Simulation summary

At the r2SCAN+rVV10 level, CO adsorbed on α-quartz SiO2(10-10) with 7.6 vicinal silanols per nm² (coverage 0.76 per nm², intact) shows a surface preparation energy (distortion to the adsorption geometry) of 0.09 eV, a deformation energy of the adsorbate of 0.00 eV, an interaction energy between the deformed adsorbate and the deformed surface of -0.29 eV, an adsorption energy contribution from nonlocal vdW correlation of -0.10 eV, a ΔZPE_ads of 0.03 eV and a highest-frequency harmonic mode of the adsorbate of 2222 cm^-1.